Calculated properties

NOSe2Y3 (C2/m), 600 K by DFT (r2SCAN) -> median free path (heat carriers) 9.4 nm, median speed (heat carriers) 2.4 km/s, median lifetime (heat carriers) 4.2 ps
LBO (B3LiO5), 300 K by DFT (r2SCAN) -> median free path (heat carriers) 30 nm, median speed (heat carriers) 3.9 km/s, median lifetime (heat carriers) 6.8 ps
thorium selenide (ThSe3) (P21/m), 300 K by r2SCAN+rVV10 -> median free path (heat carriers) 33 nm, median speed (heat carriers) 1.4 km/s, median lifetime (heat carriers) 21 ps
B4CuEr2O10 (P21/c), 600 K by DFT (r2SCAN) -> median free path (heat carriers) 24 nm, median speed (heat carriers) 3.4 km/s, median lifetime (heat carriers) 7.6 ps
scandium indium sulfide (ScInS3) (P21/m), 300 K by r2SCAN+rVV10 -> median free path (heat carriers) 17 nm, median speed (heat carriers) 2.0 km/s, median lifetime (heat carriers) 7.7 ps
ordered CuIn0.5Al0.5S2 (I-42m), 300 K by DFT (r2SCAN) -> median free path (heat carriers) 210 nm, median speed (heat carriers) 2.7 km/s, median lifetime (heat carriers) 50 ps
niobium oxide (Nb2O5) (P21/m), 600 K by r2SCAN+rVV10 -> median free path (heat carriers) 5.5 nm, median speed (heat carriers) 3.1 km/s, median lifetime (heat carriers) 1.9 ps
CoCs2O4Si (Cmc21), 300 K by r2SCAN+U -> median free path (heat carriers) 13 nm, median speed (heat carriers) 1.7 km/s, median lifetime (heat carriers) 7.3 ps